Calculated properties

At the SOGGA level, tetragonal Al2ScSn (No. 123) shows a lowest optical phonon at the zone centre (negative if imaginary) of 140.2 cm⁻¹.
According to DFT-PBEsol, Ba2MgF6 (I4/mmm) (+1.5% biaxial strain in the (001) plane) has a theoretical band gap of 6.95 eV.
At the QSGW level, orthorhombic Na2InGaH4 (No. 38) shows a theoretical smallest direct gap of 2.367 eV.
According to PET-MAD-S 1.6 (machine-learned potential), monoclinic ZnCdSn2P2As2 (No. 5) (remark: without LO-TO splitting) has a highest zone-center phonon frequency of 322 cm-1.
According to PET-OMat-S (machine-learned potential), monoclinic ordered Ge0.625Si0.375 (No. 8) ((010)-plane biaxial strain: +2%, cell clamped out of plane) (remark: without LO-TO splitting) has a highest zone-center phonon frequency of 378 cm-1.
According to r2SCAN+D4, orthorhombic AuS2I (No. 20) (remark: doubtful) has a mean electronic relative permittivity of 8.764 and a long-wavelength refractive index (mean over directions) of 2.960.
At the hybrid DFT (HSE06) level, orthorhombic MoGa (No. 63) shows a formation energy of 0.08 eV/atom.
At the hybrid DFT (HSE06) level, Ga4SbAsBi2 (I-4) shows a bulk modulus of 51 GPa.
At the DFT-PBEsol level, trigonal TaV3Ge2C2 (No. 156) shows a formation energy of -0.57 eV/atom.
At the MS-B86bl level, monoclinic Ta2W2Ru (No. 12) shows a volume of 16.0 Å³/atom.
At the PET-OMAD-S (machine-learned potential) level, Sc5Ga3N8 (Immm) shows a volume of 10.6 Å³/atom.
According to PET-MAD-S 1.6 (machine-learned potential), trigonal LaInSi2 (No. 164) has a volume of 24.0 Å³/atom.
At the DFT-PBEsol level, B20 RuSi ([110] axis strained uniaxially by +0.5%) shows a volume of 12.9 Å³/atom.
At the WC level, cubic Cs2NaYBr6 (No. 225) (lattice parameters set to Cs2NaYCl6 values) shows a theoretical smallest direct gap of 4.052 eV.
According to SevenNet-l3i5 (machine-learned potential), monoclinic W3Ni2 (No. 12) has a lowest optical phonon at the zone centre (negative if imaginary) of 64.44 cm⁻¹.
At the DFT-PBEsol level, monoclinic BeCdSn2SbAs3 (No. 8) ((001)-plane biaxial strain: -1.2%) shows a lowest optical phonon at the zone centre (negative if imaginary) of 48.89 cm⁻¹.
Experimentally, CuAlS2 (chalcopyrite, I-42d) at ambient pressure has a band gap of 3.5 eV (298 K). According to hybrid DFT (HSE06), chalcopyrite CuAlS2 (No. 122) (under 8 GPa pressure) has a theoretical smallest direct gap of 3.000 eV.
According to PET-MAD-S 1.6 (machine-learned potential), InWN3 (P21/m) has a bulk modulus of 92 GPa.
At the DFT-PBEsol level, orthorhombic InCuSb2 (No. 65) shows a lowest optical phonon at the zone centre (negative if imaginary) of 45.93 cm⁻¹.
At the MN15 level, tetragonal ZrSnO4 (No. 119) shows a theoretical smallest direct gap of 7.046 eV.
At the DFT (r2SCAN) level, tetragonal Cu2Co2PtNi (No. 123) ((001)-plane biaxial strain: -0.5%) shows a lowest optical phonon at the zone centre (negative if imaginary) of 78.90 cm⁻¹.
According to DFT-PBEsol, orthorhombic Na2PdS2 (No. 71) has a volume of 19.5 Å³/atom.
At the MACE-MPA-0 (machine-learned potential) level, tetragonal Ag4RhCu (No. 97) (lattice parameters set to Mg4RhCu values) shows a lowest optical phonon at the zone centre (negative if imaginary) of 31.09 cm⁻¹.
At the DFT (r2SCAN) level, orthorhombic Ga3AlP2As2 (No. 42) (+5.4% shear deformation between [010] and [001]) shows a mean distance to the nearest neighbour of 2.376 Å, a shortest distance from Ga to its first shell of neighbours of 2.355 Å and a longest distance from Ga to its first shell of neighbours of 2.468 Å.